First-principles data

r2SCAN on HSE06 geometries run on α-quartz silica [P3_221], As dopant on a Si site complexed with a F dopant on an O site, charge -1, spin 1/2, about C1 symmetry, nucleus: Si with 4 O at 1.60 to 1.63 Å, 3.0 Å from the atom with the most spin (remark: this charge is never the stable one) finished: net spin within the atom's Voronoi cell = 0.002 electrons
HSE06 run on interstitial H in amorphous Ga-Zn-O with an Ga/Zn atomic ratio of 2/1, mean of 3 sites, each with 2 Ga nearest neighbours (remark: a learned potential made the glass; probably too shallow; leaves out levels buried in the valence band) finished: EKS − E_CBM for the occupied H level, q = -1 = -2.83 eV
PBEsol (partly with r2SCAN force constants) + T-matrix and Boltzmann transport run on α-gallium oxide, Zr dopant on a Ga site, charge state +1, free-carrier scattering neglected, directionally averaged (remark: the same calculation in r2SCAN missed its lab check on dopants that give free carriers; the defect's scattering is probably a little low) finished: kL (300 K, defect conc. 1e17 cm⁻³) = 15.2 W/(m K), kL (300 K, defect conc. 1e18 cm⁻³) = 15.2 W/(m K), 300 K lattice thermal conductivity at a defect density of 1E19 cm-3 = 15.1 W/(m K), lattice thermal conductivity (LTC) with 1 × 10^20 defects/cm^3 at T = 300 K = 14.1 W/(m K), kL (300 K, defect conc. 1e21 cm⁻³) = 10.1 W/(m K)
CCSD(T)//ωB97X-D3(BJ) run on vapor-phase RuI(CO)2 splitting into neutral RuI(CO) and CO fragments (remark: not checked against measurements; a ground state's spin is unsure) finished: bond dissociation energy at 0 K = 2.08 eV
r2SCAN+rVV10//PBE0-D3(BJ) run on gas-phase reaction Rh2Cl2(CO)4 → 2 RhCl(CO)2 (remark: not checked against measurements) finished: enthalpy of dissociation at 298 K = 235.6 kJ mol⁻¹
r²SCAN run on polar o-Hf0.5Zr0.5O2 with 3.12% of the cations replaced by Ca and 1.56% of the O sites left vacant as compensation, (001) film, biaxial strain ε = -2%, one quasi-random cation arrangement in a Zr16Hf15CaO63 cell (remark: not checked against measurements) finished: lattice constant a = 5.164 angstrom, b-axis lattice constant = 4.954 angstrom, lattice constant c = 5.166 angstrom
a mean-field microkinetic model on rev-vdW-DF2 (worse than guessing on published processes) run on CoSi2 ALD (thermal, substrate: Si-terminated CoSi2(111), pulse 1: Co(N,N'-dimethylacetamidinate)2, pulse 2: Si2H6), doses: 10 Pa for 2 s then 100 Pa for 10 s, with 5 s purges, Me-amd: N,N'-dimethylacetamidinate (remark: this model missed its lab check; growth from the precursor alone may be false; the precursor already loosens a ligand as it lands; the model has no sink for the precursor's carbon, so any that stays limits growth; rests on which adsorbates are assumed to crowd each other; the precursor may go on decomposing, so the real window may end far lower; the film may be impure; a dose's limit may be the assumed depth at some temperatures) finished: onset temperature of the ALD window in a scan from 50 to 400 °C = 275 °C
TASK run on N-decorated O vacancy near the interface of amorphous Al2O3 on amorphous InGa3Zn2O8, 0.7 Å into the a-Al2O3 from interface 1 (remark: one site in one model; one charge is only metastable; the glass itself may hold the carrier; includes a wider rearrangement of the stack; its depth differs with its charge; the same calculation in HSE06 missed its lab check) finished: Et − Ev (+3/+2), a-InGa3Zn2O8 = -0.66 eV
LAK on r2SCAN geometries run on InGaZnO4 in the amorphous phase, O atom (bonded to 2 In and 2 Ga; 3.21 Å from the defect) at an O vacancy holding two H (charge +2; as one H on metal and a hydroxyl; the missing O was bonded to 2 In, 1 Ga and 1 Zn; nearest metals Ga at 2.0 Å, In at 2.2 Å, Zn at 2.5 Å, In at 2.5 Å and Zn at 3.2 Å) (remark: such values missed their lab check; a learned potential made the glass) finished: NQCC C_Q for ¹⁷O = 3.63 MHz
r2SCAN + T-matrix and Boltzmann transport run on cubic diamond (carbon), substitutional O, charge state +2, free-carrier scattering neglected, defect concentration 1 × 10²⁰ cm⁻³ (remark: this method missed its lab check on dopants that give free carriers) finished: average defect scattering rate of 4 THz phonons from mass contrast alone = 0.0048 ns⁻¹, average defect scattering rate of 6 THz phonons from mass contrast alone = 0.026 ns⁻¹, average defect scattering rate of 8 THz phonons from mass contrast alone = 0.091 ns⁻¹, average defect scattering rate of 12 THz phonons from mass contrast alone = 0.64 ns⁻¹, average defect scattering rate of 16 THz phonons from mass contrast alone = 4.0 ns⁻¹, average defect scattering rate of 24 THz phonons from mass contrast alone = 10 ns⁻¹
rev-vdW-DF2 run on reaction Ru(EtCp)(dmpd)* → Ru(cyclo[C(CHCH3)CHCHCHCH])(dmpd)* + H* on Ru(0001) precovered with 1.3 (EtCp) per nm², 1.59 nm² cell, dmpd: 2,4-dimethylpentadienyl (remark: this method missed its lab check on clean surfaces' barriers) finished: intrinsic activation energy of the surface step, from the adsorbed reactant = 0.46 eV, transition-state energy relative to that on the clean surface, both referenced to the gas phase = 0.45 eV
HSE06 ΔSCF on r2SCAN+rVV10 geometries run on gaseous (diethylamino)silane (SiH3(NEt2)), C atom (bonded to 3 H and C; one of 2 alike), isolated molecule finished: carbon 1s ionisation energy referred to the vacuum level and calibrated against one measured line = 290.49 eV, EB(C 1s) − EB(C 1s of C bonded to 4 H in gas-phase CH4) = -0.35 eV